DFT results

We ran transition-state theory on rev-vdW-DF2//r2SCAN+rVV10 on the reaction [C3H8Si]H* + RuO4 → [C3H8Si]ORuO2(OH)* at a full inhibitor layer of (dimethylamino)trimethylsilane (bound by SiMe3(NMe2) + H* → SiC3H9* + C2H7N; 0.7 per nm²) on methylated a-SiO₂ representing SiOCH, with surface densities of 2.8 nm⁻² for Si-CH₃ and 1.4 nm⁻² for OH (supercell area 1.45 nm², p_gas = 10 Pa) (remark: not checked against measurements; an unconfirmed saddle; one patch of a glass that a learned potential made; the slab may have a lower form; with estimated vibrations) and found that its k_B T² d ln k/dT for the reaction from the adsorbed state at 250 °C is 1.18 eV, its common logarithm of the forward reaction rate coefficient (per second, from the adsorbed state) at 250 °C is 0.4, its log10(k_−1/s⁻¹) for the reverse step at 250 °C is 1.2 and its log10 of the gross forward rate per site in s⁻¹ at 250 °C, not corrected for the reverse reaction is -7.3.
When the reaction [C4H7O2]* + Hf(NMe2)4 → NMe2* + [C4H7O2]Hf(NMe2)3 (Hf(NMe2)4 = tetrakis(dimethylamido)hafnium) at a full inhibitor layer of butanoic acid (bound by nPrCOOH + NH2* → C4H7O2* + NH3; 4.3 per nm²) on a-Si₃N₄ with 4.3 NH₂/nm² and 4.3 NH/nm² (supercell area 1.16 nm², p_gas = 10 Pa) is calculated with transition-state theory on HSE06-D3(BJ)//r2SCAN+rVV10 (remark: not checked against measurements; from a constrained structure, not a true saddle; its edge-sharing tetrahedra may be unusually reactive; one patch of a glass that a learned potential made; the slab has a lower form; with estimated vibrations), the k_B T² d ln k/dT for the reaction from the adsorbed state at 250 °C is 5.08 eV, the common logarithm of the forward reaction rate coefficient (per second, from the adsorbed state) at 250 °C is -40.4 and the log10 of the reaction probability at 250 °C is -53.1.
When the reaction O-H* + Hf(NMe2)4 → O-Hf(NMe2)3* + HNMe2 (Hf(NMe2)4 = tetrakis(dimethylamido)hafnium) at a full inhibitor layer of 2,2,6,6-tetramethyl-3,5-heptanedione (enol) (bound by Hthd + OH* → C11H19O2* + H2O; 1.7 per nm²) on a-HfO₂ with an OH site density of 6.7 sites/nm² (supercell area 1.19 nm², p_gas = 10 Pa) is calculated with transition-state theory on ωB97M-V//r2SCAN+rVV10 (remark: not checked against measurements; a surface atom is drawn up, over an unknown barrier; an unconfirmed saddle; one patch of a glass that a learned potential made; with estimated vibrations), the k_B T² d ln k/dT for the reaction from the adsorbed state at 250 °C is 1.77 eV, the common logarithm of the forward reaction rate coefficient (per second, from the adsorbed state) at 250 °C is -7.2, the log10(k_−1/s⁻¹) for the reverse step at 250 °C is 7.8 and the log10 of the reaction probability at 250 °C is -20.1.
We ran transition-state theory on rev-vdW-DF2//r2SCAN+rVV10 on the reaction N-H* + MoCl5 → N-MoCl4* + HCl at a full inhibitor layer of (dimethylamino)trimethylsilane (bound by SiMe3(NMe2) + H* → SiC3H9* + C2H7N; 2.5 per nm²) on a-Si₂N₂O with mixed termination (1.7 NH₂ + 3.4 OH + 3.4 NH per nm²) (supercell area 1.18 nm², p_gas = 10 Pa) (remark: not checked against measurements; its edge-sharing tetrahedra may be unusually reactive; one patch of a glass that a learned potential made; the slab has a lower form; with estimated vibrations) and found that its k_B T² d ln k/dT for the reaction from the adsorbed state at 400 °C is 0.63 eV, its common logarithm of the forward reaction rate coefficient (per second, from the adsorbed state) at 400 °C is 4.9 and its log10 of the reaction probability at 400 °C is -8.8.
We ran transition-state theory on r2SCAN+rVV10 on the reaction RuCp2 → C10H9Ru* + H* (by C-H scission; RuCp2 = bis(cyclopentadienyl)ruthenium) at a full inhibitor layer of ethanol (bound by EtOH → C2H5O* + ½ H2; 4.7 per nm²), less one molecule per cell, on clean Cu(111) surface (supercell area 1.48 nm², p_gas = 10 Pa) (remark: not checked against measurements; an unconfirmed saddle; the inhibitors move aside, over an unknown barrier; with estimated vibrations) and found that its k_B T² d ln k/dT for the reaction from the adsorbed state at 250 °C is 1.50 eV, its base-10 logarithm of the Arrhenius A factor for reaction from the adsorbed precursor state in s⁻¹ at 250 °C is 12.7, its common logarithm of the forward reaction rate coefficient (per second, from the adsorbed state) at 250 °C is -1.8, its log10(k_−1/s⁻¹) for the reverse step at 250 °C is 3.0 and its log10 of the reaction probability at 250 °C is -12.2.
When the reaction O-H* + MoO2Cl2 → O-MoO2Cl* + HCl at a full inhibitor layer of pivalic acid (bound by tBuCOOH + OH* → C5H9O2* + H2O; 3.6 per nm²) on a-Al₂O₃ with an OH site density of 7.2 sites/nm² (supercell area 1.11 nm², p_gas = 10 Pa) is calculated with transition-state theory on r2SCAN+rVV10 (remark: not checked against measurements; a higher saddle may lie on the way; from a constrained structure, not a true saddle; one patch of a glass that a learned potential made; the slab has a lower form; the true top may be higher; with estimated vibrations), the k_B T² d ln k/dT for the reaction from the adsorbed state at 400 °C is 2.60 eV, the base-10 logarithm of the Arrhenius A factor for reaction from the adsorbed precursor state in s⁻¹ at 400 °C is 12.4, the common logarithm of the forward reaction rate coefficient (per second, from the adsorbed state) at 400 °C is -7.1 and the log10 of the reaction probability at 400 °C is -22.2.
We ran transition-state theory on rev-vdW-DF2//r2SCAN+rVV10 on the reaction [C4H7O]* + Mo(NtBu)2(NMe2)2 → NMe2* + [C4H7O]Mo(NtBu)2(NMe2)* (Mo(NtBu)2(NMe2)2 = bis(tert-butylimido)bis(dimethylamido)molybdenum) at a full inhibitor layer of butanal (bound by butanal → C4H7O* + ½ H2; 5.6 per nm²), less one molecule per cell, on bare (100) face of TiN (supercell area 1.78 nm², p_gas = 10 Pa) (remark: not checked against measurements; an unconfirmed saddle; with estimated vibrations) and found that its k_B T² d ln k/dT for the reaction from the adsorbed state at 250 °C is 2.45 eV, its common logarithm of the forward reaction rate coefficient (per second, from the adsorbed state) at 250 °C is -15.0 and its log10 of the reaction probability at 250 °C is -29.5.
When the reaction Hf(NMe2)4 → C8H23HfN4* + H* (by C-H scission; Hf(NMe2)4 = tetrakis(dimethylamido)hafnium) at a full inhibitor layer of benzaldehyde (bound by benzaldehyde → C7H5O* + ½ H2; 2.5 per nm²), less one molecule per cell, on bare Ru(0001) (1.57 nm² cell, gas at 10 Pa) is calculated with transition-state theory on r2SCAN+rVV10 (remark: not checked against measurements; with estimated vibrations), the k_B T² d ln k/dT for the reaction from the adsorbed state at 250 °C is 0.54 eV, the base-10 logarithm of the Arrhenius A factor for reaction from the adsorbed precursor state in s⁻¹ at 250 °C is 13.1, the common logarithm of the forward reaction rate coefficient (per second, from the adsorbed state) at 250 °C is 7.9, the log10(k_−1/s⁻¹) for the reverse step at 250 °C is 6.9 and the log10 of the reaction probability at 250 °C is -5.9.
When the reaction HfCp(OMe)3 → C8H13HfO3* + H* (by C-H scission; HfCp(OMe)3 = (cyclopentadienyl)trimethoxohafnium) at a full inhibitor layer of bis(dimethylamino)dimethylsilane (bound by SiMe2(NMe2)2 → SiC4H12N* + C2H6N*; 1.3 per nm²), less one molecule per cell, on clean W(110) surface (supercell area 1.48 nm², p_gas = 10 Pa) is calculated with transition-state theory on optB88-vdW//r2SCAN+rVV10 (remark: not checked against measurements; with estimated vibrations), the k_B T² d ln k/dT for the reaction from the adsorbed state at 250 °C is 0.09 eV, the common logarithm of the forward reaction rate coefficient (per second, from the adsorbed state) at 250 °C is 12.2, the log10(k_−1/s⁻¹) for the reverse step at 250 °C is 3.5 and the log10 of the reaction probability at 250 °C is 0.0.
When the reaction B2H6 → B2H5* + H* on p(2×2) asymmetric-dimer structure of clean Si(100) (supercell area 1.18 nm², p_gas = 10 Pa) is calculated with transition-state theory on rev-vdW-DF2//r2SCAN+rVV10 (remark: this method missed its lab check on sticking probabilities; a lower path may exist; other bonds change too), the k_B T² d ln k/dT for the reaction from the adsorbed state at 250 °C is 0.02 eV, the common logarithm of the forward reaction rate coefficient (per second, from the adsorbed state) at 250 °C is 11.5, the log10(k_−1/s⁻¹) for the reverse step at 250 °C is 0.7 and the log10 of the gross forward rate per site in s⁻¹ at 250 °C, not corrected for the reverse reaction is 3.7.